Simulation summary

compound & space group & system & method & remark & result \\
\hline
B₂TcY & #62 & (011) surface plane & r²SCAN & - & vacuum work function 2.33 eV \\
Te₂Zn & #205 & (302) surface plane & r²SCAN+rVV10 & - & E_surf 0.38 J m-2 \\
AgAl₄K₂NaS₈ & #14 & temperature: 300 & Boltzmann equation in PET-MAD, on a structure that the potential relaxed and DFT didn't & - & fractional contribution of the wave-like channel to κph at T = 300 K from the BTE using a machine-learning potential (MLP) 57.80 %; 4ph share of the total scattering rate of heat-carrying phonons at 300 K (phonon BTE with an ML potential) 16.7 %; Λ50 at 300 K (phonon BTE, MLIP) 1.5 nm; MLIP lattice thermal conductivity in the a direction at 300 K from the phonon BTE 0.81 W m⁻¹ K⁻¹; lattice contribution to the thermal conductivity along b at 300 K (Boltzmann transport, ML interatomic potential) 0.75 W m⁻¹ K⁻¹; c-axis lattice thermal conductivity at 300 K from the Boltzmann transport equation with a machine-learned potential 0.56 W m⁻¹ K⁻¹ \\
CH2O2F2·HF & P21 & - & r²SCAN+rVV10 & - & cell volume per atom 8.8 Å³ per atom \\
O₆SnSrTi₂ & #38 & - & r²SCAN, at 0 K, by one route & - & Psp 131.1 μC cm⁻² \\
Be₂N₃P & #36 & (100) surface plane & r²SCAN+rVV10 & - & E_surf 1.91 J m-2 \\
MgMo2O6 & P42/mnm & - & an independent-particle absorption spectrum (r²SCAN, shifted to HSE06's gap) & - & zero-frequency birefringence at the independent-particle level 0.246; polarization anisotropy of the absorption onset 0.00 eV; zero-frequency IPA refractive index n(0) 2.69; ε∞ (IPA) 7.25; theoretical maximum solar cell efficiency for a film 50 nm thick 9.9 %; computed optical absorption edge minus bandgap 0.24 eV \\
Al₃GaO₆ & #148 & - & r²SCANh & - & εs 10.7 \\
In₂NiRh & #225 & - & r²SCAN+rVV10, with independent particles & - & 193 nm k value of the film 2.84; film refractive index at 193 nm 2.07; thickness for OD 3 at 193 nm 37 nm \\
BaBi₂O₆ & #162 & (0001) surface plane & r²SCAN+rVV10 & perhaps lowered by a distortion & E_surf 1.59 J m-2 \\
Tl2Sc2TeSe3 & R3m & temperature: 300 & Boltzmann equation in PET-MAD, on a structure that the potential relaxed and DFT didn't & - & mean LTC at 300 K (phonon Boltzmann equation, machine-learned force field) 1.17 W m⁻¹ K⁻¹; lattice contribution to the thermal conductivity at 300 K, maximum over all directions (Boltzmann transport, machine-learnt potential) 1.46 W m⁻¹ K⁻¹; Boltzmann-transport lattice thermal conductivity κl along the poorest-conducting direction at 300 K from a machine-learned force field 0.60 W m⁻¹ K⁻¹; ratio of largest to smallest principal lattice thermal conductivity at 300 K from the phonon Boltzmann equation with a machine-learnt potential 2.43; orientation-averaged phonon thermal conductivity at 300 K excluding phonon-isotope scattering (BTE with MLIP force constants) 1.18 W m⁻¹ K⁻¹; avg. phonon linewidth/frequency (300 K, BTE, ML potential) 4.30 % \\
Ag₅B₂Ti₂ & #59 & - & r²SCAN & - & formation energy from the elements -0.35 eV/atom \\